Compound, Symmetry, Case, Functional, Electronic density of states near the Fermi level (within about 0.2 eV) [states/eV per atom]
orthorhombic ZrTiTa2Si2, "Amm2, orthorhombic", external pressure of 6 GPa, LAK, 0.684